r²SCAN run on orthorhombic ZnSnCSe in I212121, orthorhombic, substitutional As impurity at the Se site, 12.5% As finished: D(E) averaged from about 0.4 eV below to about 0.4 eV above EF = 0.165 states/eV per atom
PBEsol run on cubic V2CrMn in Fm-3m, cubic, neutral N in an interstitial position, 32-atom cell finished: D(E) averaged from about 0.4 eV below to about 0.4 eV above EF = 0.676 states/eV per atom
MS1 run on tetragonal CoPtNi2 in P4/mmm, tetragonal, substitutional Fe impurity at the Ni site, 25% Fe (remark: doubtful: the cell isn't fully relaxed) finished: D(E) averaged from about 0.4 eV below to about 0.4 eV above EF = 0.558 states/eV per atom, spin polarisation of the electronic states near the Fermi level = -49.00 %, total spin magnetic moment of the cell = 10.67 μB, largest atomic spin magnetic moment = 3.193 μB
r²SCAN run on Sr2Au3Ag in Cm finished: D(E) averaged from about 0.4 eV below to about 0.4 eV above EF = 0.308 states/eV per atom
r²SCAN run on tetragonal Sr2Ag4In3Al in P-4m2, tetragonal, neutral In monovacancy (4-fold site), 30-atom cell finished: D(E) averaged from about 0.4 eV below to about 0.4 eV above EF = 0.487 states/eV per atom
r²SCAN run on monoclinic LaTi3O7 in P21/m, monoclinic, substitutional N impurity at the O site (site 5 of 7), 1 in 28 (remark: doubtful: a missing or small moment may come from starting with too little spin, or none) finished: D(E) averaged from about 0.4 eV below to about 0.4 eV above EF = 0.213 states/eV per atom
r²SCAN+SOC run on BaZn2Al2Ga3 in Cm finished: D(E) averaged from about 0.4 eV below to about 0.4 eV above EF = 0.255 states/eV per atom
r²SCAN run on MgFeRh4Al2 in P4/mmm, Ga substituting for Al (site 1 of 2), 1 in 8 finished: D(E) averaged from about 0.4 eV below to about 0.4 eV above EF = 0.210 states/eV per atom, spin polarisation of the electronic states near the Fermi level = 3.97 %, total spin magnetic moment of the cell = 17.77 μB, largest atomic spin magnetic moment = 3.428 μB
PBEsol run on tetragonal YMnPt6 in P4/mmm, tetragonal, substitutional Pd impurity at the Pt site (next to 8 Pt and 4 Y), 1 in 24 finished: D(E) averaged from about 0.4 eV below to about 0.4 eV above EF = 0.747 states/eV per atom, spin polarisation of the electronic states near the Fermi level = 16.90 %, total spin magnetic moment of the cell = 16.17 μB, largest atomic spin magnetic moment = 3.789 μB
HSE12 run on cubic Ba2GaSn6 in Fm-3m, cubic, substitutional Si impurity at the Ga site, 1 in 4 finished: D(E) averaged from about 0.4 eV below to about 0.4 eV above EF = 0.400 states/eV per atom
HSE06+D3(BJ) run on triclinic Mo2V2S7Se in P1, triclinic, substitutional W impurity at the Mo site (next to 5 S and 1 Se), 1 in 4 (remark: doubtful: the cells may differ in a second way, such as a distortion that only some of them made, so their differences needn't come from the stated change) finished: D(E) averaged from about 0.4 eV below to about 0.4 eV above EF = 0.191 states/eV per atom
r²SCAN run on L12 PdCu3 in Pm-3m, cubic, substitutional vanadium impurity at the Pd site, 1 in 8 finished: D(E) averaged from about 0.4 eV below to about 0.4 eV above EF = 0.400 states/eV per atom, spin polarisation of the electronic states near the Fermi level = 11.47 %, total spin magnetic moment of the cell = 3.366 μB, largest atomic spin magnetic moment = 2.205 μB
PBEsol run on monoclinic LaAu2ZnAl2 in C2/m, monoclinic finished: D(E) averaged from about 0.4 eV below to about 0.4 eV above EF = 0.490 states/eV per atom
HSE06 run on SrAu2Ag2 in I4/mmm, Cu substituting for Ag, 1 in 10 finished: D(E) averaged from about 0.4 eV below to about 0.4 eV above EF = 0.292 states/eV per atom
optB86b-vdW run on CrMn2Si in P4/mmm, neutral Cr vacancy, 32-atom cell (remark: doubtful) finished: D(E) averaged from about 0.4 eV below to about 0.4 eV above EF = 0.941 states/eV per atom, spin polarisation of the electronic states near the Fermi level = -25.07 %, total spin magnetic moment of the cell = 4.942 μB, largest atomic spin magnetic moment = 0.959 μB
HSE03 run on Hf3TiCrN4 in Cm finished: D(E) averaged from about 0.4 eV below to about 0.4 eV above EF = 0.313 states/eV per atom, spin polarisation of the electronic states near the Fermi level = -14.52 %, largest atomic spin magnetic moment = 2.545 μB
optPBE-vdW run on hexagonal Hf4GaSnN2 in P-6m2, hexagonal, substitutional Ta impurity at the Hf site (site 2 of 2), 1 in 16 finished: D(E) averaged from about 0.4 eV below to about 0.4 eV above EF = 0.390 states/eV per atom
r²SCAN run on Fe3Ni in P2/m, Co substituting for Fe (8-fold site), 4.17% Co finished: D(E) averaged from about 0.4 eV below to about 0.4 eV above EF = 0.660 states/eV per atom, spin polarisation of the electronic states near the Fermi level = -58.78 %, total spin magnetic moment of the cell = 72.17 μB, largest atomic spin magnetic moment = 2.916 μB
HSE06 run on tetragonal MnPd14Ga in P4/mmm, tetragonal, neutral H in an interstitial position, 32-atom cell finished: D(E) averaged from about 0.4 eV below to about 0.4 eV above EF = 0.504 states/eV per atom, spin polarisation of the electronic states near the Fermi level = -40.54 %, total spin magnetic moment of the cell = 15.7 μB, largest atomic spin magnetic moment = 4.435 μB
LDA run on Ti6PtSn2 in P-62m, Pb substituting for Sn, 1 in 6 finished: D(E) averaged from about 0.4 eV below to about 0.4 eV above EF = 1.131 states/eV per atom
HSEsol run on monoclinic Mo2Se3Te in Pm, monoclinic (remark: doubtful: the average over energy may be far from the value at the Fermi level itself, and can even change the other way) finished: D(E) averaged from about 0.4 eV below to about 0.4 eV above EF = 0.130 states/eV per atom
r²SCAN+rVV10 run on K2TiFeO6 in P4mm finished: D(E) averaged from about 0.4 eV below to about 0.4 eV above EF = 0.130 states/eV per atom, spin polarisation of the electronic states near the Fermi level = 23.02 %, largest atomic spin magnetic moment = 2.116 μB
BEEF-vdW run on tetragonal RhCu in I41/amd, tetragonal finished: D(E) averaged from about 0.4 eV below to about 0.4 eV above EF = 1.183 states/eV per atom
LDA run on orthorhombic NbMoSiGe3 in Amm2, orthorhombic finished: D(E) averaged from about 0.4 eV below to about 0.4 eV above EF = 0.313 states/eV per atom
r²SCAN+SOC run on cubic SrLaAuIn in F-43m, cubic, substitutional Lu impurity at the La site, 1 in 8 finished: D(E) averaged from about 0.4 eV below to about 0.4 eV above EF = 0.620 states/eV per atom
r²SCAN run on antiperovskite PdCu3N, substitutional C impurity at the N site, 1 in 8 finished: D(E) averaged from about 0.4 eV below to about 0.4 eV above EF = 0.132 states/eV per atom
vdW-DF-cx run on Ca5Ir3S9O3 in P-62m finished: D(E) averaged from about 0.4 eV below to about 0.4 eV above EF = 0.528 states/eV per atom, largest atomic spin magnetic moment = 0.002 μB
PBEsol run on tetragonal K2CoSnO4 in I-4, tetragonal, neutral Sn monovacancy, 32-atom cell (remark: doubtful: two programs disagree under PBEsol) finished: D(E) averaged from about 0.4 eV below to about 0.4 eV above EF = 0.314 states/eV per atom, spin polarisation of the electronic states near the Fermi level = -76.16 %
r²SCAN run on orthorhombic HfWSi in Pnma, orthorhombic, substitutional Ir impurity at the W site, 1 in 8 finished: D(E) averaged from about 0.4 eV below to about 0.4 eV above EF = 0.448 states/eV per atom
HSE06 run on tetragonal Sr2Pd3AuGa4 in P-4m2, tetragonal, substitutional Li impurity at the Ga site (site 1 of 3), 1 in 16 finished: D(E) averaged from about 0.4 eV below to about 0.4 eV above EF = 0.409 states/eV per atom
LDA run on rhombohedral Sc2Ir3Sn2 in R3m, rhombohedral finished: D(E) averaged from about 0.4 eV below to about 0.4 eV above EF = 0.418 states/eV per atom
r²SCAN+SOC run on La2PtCuGe4 in C2, K substituting for La (next to 4 Cu, 10 Ge and 1 Pt), 1 in 8 finished: D(E) averaged from about 0.4 eV below to about 0.4 eV above EF = 0.337 states/eV per atom